Calculated properties

* CoNiSi4 (Pmmn, #59), (100) surface plane, film thickness 7.5 Å: r2SCAN surface formation energy 1.72 J m⁻²
* Rb5H3Cl2 (C2/m), (100) surface, 12.5 Å film: PET-OMAD-S (machine-learned potential) surface formation energy 0.27 J m⁻²
* Zr4GeC2S (P-6m2, #187), (11-20) surface plane, film thickness 8.4 Å: WC (remark: doubtful: it includes the strain energy of another functional's geometry) surface formation energy 2.35 J m⁻²
* In3PAs2 (P-3m1, #164), (10-10) surface plane, film thickness 6.8 Å: HISS (remark: doubtful: it includes the strain energy of another functional's geometry) surface formation energy 0.54 J m⁻²
* PdNiCu (I4mm, #107), (110) surface plane, film thickness 3.7 Å: MACE-MPA-0 (machine-learned potential) surface formation energy 1.52 J m⁻²
* Hf2VN3 (P-3m1, #164), (10-10) surface plane, film thickness 5.4 Å: r2SCAN (remark: doubtful) surface formation energy 2.38 J m⁻²
* Ca3Ag2F8 (P2/m, #10), (001) surface plane, film thickness 9.6 Å: HSE03+SOC (remark: doubtful: it includes the strain energy of another functional's geometry) surface formation energy 0.26 J m⁻²
* LaNiGeN (P4/nmm, #129), (100) surface plane, film thickness 7.6 Å: HSE06 (remark: doubtful: it includes the strain energy of another functional's geometry) surface formation energy 1.26 J m⁻²
* Ir3Rh (P63/mmc, #194), (0001) surface plane, film thickness 11.0 Å: WC (remark: doubtful: it includes the strain energy of another functional's geometry) surface formation energy 2.60 J m⁻²
* YIrZn (Cmcm, #63), (100) surface plane, film thickness 4.1 Å: PBEsol surface formation energy 1.53 J m⁻²
* GaAlNP (Pmc21, #26), (110) surface plane, film thickness 9.1 Å: MACE-MPA-0 (machine-learned potential) surface formation energy 0.69 J m⁻²
* Sc2NiAl4Ge2 (I4/mmm, #139), (001) surface plane, film thickness 9.3 Å: HSE06 (remark: doubtful: it includes the strain energy of another functional's geometry) surface formation energy 1.13 J m⁻²